Q: What does r²SCAN with spin-orbit coupling give for monoclinic Hg2Li2GeSe5 (C2, No. 5)?
A: The split-off energy Δ0 at the VBM in r²SCAN is 0.303 eV, the r2SCAN spin splitting at the valence band maximum is 22 meV, the αR (VBM, r2SCAN) is 0.34 eV Å, the r2SCAN share of the spin texture along one axis near the VBM is 58 % and the overall single-axis fraction of the VBM spin texture (r2SCAN) is 52 %.

Task: estimate the DFT (r2SCAN) result for tetragonal TlBAs2 (I-42d, No. 122).
Answer: theoretical density 7.41 g/cm3, energy relative to competing phases 237 meV atom⁻¹ and energy of cohesion 3.35 eV/atom

Task: estimate the DFT (r2SCAN) result for orthorhombic BiSI (bismuth sulfide iodide) (Pnma, No. 62).
Answer: high-frequency dielectric constant 7.42

Q: What does DFT (r2SCAN) give for CdHSCl (Pmn21)?
A: The ΔHf is -0.80 eV/atom.

Task: estimate the PBE against the same mixture result for hexagonal Al2PdMg6 (P-62m, No. 189) (compare: mixture).
Answer: PBE energy relative to the mixture of competing phases 49 meV atom⁻¹

Task: estimate the r²SCAN, of the electrons alone, at long wavelengths result for tetragonal Mg2ScLiSi2 (P-4m2, No. 115).
Answer: birefringence 0.064 and refractive index 3.610

Task: estimate the Boltzmann equation in PET-MAD, on a structure that the potential relaxed and DFT didn't result for trigonal Zn2MgP2 (P-3m1, No. 164) (temperature: 300).
Answer: average phonon thermal conductivity at 300 K from Boltzmann transport with an ML potential 3.13 W/m-K, largest principal value of the lattice thermal conductivity tensor at 300 K (machine learning interatomic potential, phonon BTE) 3.30 W/m-K, MLIP-BTE phonon thermal conductivity at 300 K, minimised over all directions 2.80 W/m-K, anisotropy factor κ_lat(max)/κ_lat(min) at T = 300 K from the BTE with MLIP force constants 1.18, isotopically pure mean κL at 300 K (MLIP, BTE) 3.18 W/m-K and average phonon linewidth as a percentage of frequency at 300 K from a BTE calculation with a machine learning potential (MLP) 4.5 %

Q: What does PBEsol, harmonic give for cubic GaMg (Pm-3m, No. 221)?
A: The minimum PBEsol ω_opt at Γ (< 0 if imaginary) is 202 cm⁻¹, the GGA-PBEsol frequency of the top Gamma-point phonon excluding the LO shift is 202 cm⁻¹, the PBEsol frequency of the softest cell-doubling mode (negative values denote imaginary modes) is 16 cm⁻¹, the most negative phonon frequency in PBEsol (negative denotes imaginary, 0 if there are no imaginary modes) is 0 cm⁻¹, the PBEsol highest phonon frequency ω_max is 244 cm⁻¹ and the PBEsol mean phonon frequency ⟨ω⟩ is 142 cm⁻¹.

Q: What does r²SCAN, from the Fermi surface give for orthorhombic Ga5Zr11 (Amm2, No. 38)?
A: The mean intraband plasma frequency is 1.82 eV.

Task: estimate the r²SCAN+rVV10 result for orthorhombic HgSrGeSe4 (Ama2, No. 40).
Answer: electron effective mass m* 0.48 m0

Q: What does r²SCAN+rVV10 give for rhombohedral Ba2Rb2PI3 (R-3m, No. 166)?
A: The magnetization M is 0.00 μB/atom.

Task: estimate the DFT (r2SCAN) result for monoclinic InMg3Sb3 (P2/m, No. 10).
Answer: theoretical density 4.19 g/cm3 and energy of cohesion 2.55 eV/atom

Task: estimate the DFT (r2SCAN) result for scheelite-type Mo2LaNaO8 (I-4, No. 82).
Answer: volume per atom 13.8 Å3/atom

Q: What does DFT (r2SCAN) give for orthorhombic OsSbP (Pmn21, No. 31)?
A: The ΔHf is -0.28 eV/atom.

Q: What does rev-vdW-DF2 give for monoclinic ZrBrClF (P21/m, No. 11)?
A: The volume per atom is 25.2 Å3/atom.

Task: estimate the DFT-PBEsol result for cubic Pb2K2S3 (I213, No. 199).
Answer: theoretical density 4.60 g/cm3

Task: estimate the DFT (r2SCAN) result for In2GaAlO6 (P-6m2).
Answer: theoretical density 6.27 g/cm3, energy relative to competing phases 19 meV atom⁻¹ and energy of cohesion 5.08 eV/atom

Task: estimate the hybrid DFT (HSE06) result for monoclinic BiI3 (bismuth iodide) (C2/m, No. 12).
Answer: calculated bandgap 2.22 eV
Measurements on BiI3 (R-3) find a band gap of 1.7 eV (direct).

Task: estimate the r²SCAN+rVV10 result for orthorhombic Al2ZnGeN4 (Pmn21, No. 31).
Answer: theoretical density 4.76 g/cm3, energy relative to competing phases -3 meV atom⁻¹ and energy of cohesion 5.09 eV/atom

Q: What does DFT (r2SCAN) give for trigonal Li5S2Br (P3m1, No. 156)?
A: The calculated direct band gap is 4.33 eV.

Q: What does Boltzmann equation in PET-MAD, on a structure that the potential relaxed and DFT didn't give for rhombohedral RhCoCu2O4 (R-3m, No. 166) (temperature: 300)?
A: The average phonon thermal conductivity at 300 K from Boltzmann transport with an ML potential is 57.51 W/m-K, the largest principal value of the lattice thermal conductivity tensor at 300 K (machine learning interatomic potential, phonon BTE) is 60.29 W/m-K, the MLIP-BTE phonon thermal conductivity at 300 K, minimised over all directions is 51.96 W/m-K, the anisotropy factor κ_lat(max)/κ_lat(min) at T = 300 K from the BTE with MLIP force constants is 1.16, the isotopically pure mean κL at 300 K (MLIP, BTE) is 59.29 W/m-K and the average phonon linewidth as a percentage of frequency at 300 K from a BTE calculation with a machine learning potential (MLP) is 1.2 %.

Task: estimate the hybrid DFT (HSE06) result for two-layer pseudowollastonite (calcium metasilicate) (C2/c, No. 15).
Answer: ΔHf -3.12 eV/atom
Experiment gives it a formation enthalpy of -377.4 kcal/mol, or -3.273 eV/atom (α (pseudowollastonite), 298 K).

Task: estimate the r²SCAN+rVV10 result for LaSbSe (P4/nmm).
Answer: theoretical density 6.75 g/cm3, energy relative to competing phases -120 meV atom⁻¹, energy of cohesion 5.02 eV/atom and DOS at the Fermi level 0.08 per eV per atom

Q: What does LDA against the same mixture give for monoclinic CrCo2O6 (C2/m, No. 12) (compare: mixture)?
A: The LDA energy relative to the mixture of competing phases is -7 meV atom⁻¹.